ordered Si0.125Ge0.875 (space group P-43m) by PET-OMat-S (machine-learned potential) → mean atomic volume 23.4 Å³ per atom
pyrite-type CdSe2(001) surface, 13.5 Å slab by PBE → E_surf 0.16 J/m^2
AlLiO2(001) surface (space group P41212), 4.7 Å slab by HSE06 → computed energy gap 5.03 eV
MoB4(110) surface (space group Immm), 10.1 Å slab by revPBE → N(E) within ~0.2 eV of E_F 0.242 states/eV per atom